* diamond cubic silicon, Au-H pair (Au_Si–H_i), charge -1, spin 1/2, about C1 symmetry, nucleus: Si with 3 Si at 2.31 to 2.36 Å, 1 Au at 2.43 Å and 1 H at 2.55 Å, 3.91 Å from the atom with the most spin: PBEsol on HSE06 geometries spin density integrated over the atom's Voronoi cell 0.124 electrons
* monoclinic hafnium oxide, Cr replacing Hf (Cr_Hf), charge 0, spin 1, about C1 symmetry, nucleus: Cr with 6 O at 1.80 to 2.28 Å, part of the defect and with the most spin: r²SCAN on HSE06 geometries spin density integrated over the atom's Voronoi cell 2.034 electrons
* 4H-silicon carbide, P-vacancy pair (P_C–V_C), 4H polytype, charge 0, spin 1/2, on the hexagonal site of C and the quasi-cubic site of C, about Cs symmetry, nucleus: Si with 2 C at 1.95 Å, 1 P at 2.26 Å and 1 Si at 2.37 Å, 2.83 Å from the atom with the most spin: PBEsol on HSE06 geometries (remark: this charge is never the stable one) spin density integrated over the atom's Voronoi cell 0.109 electrons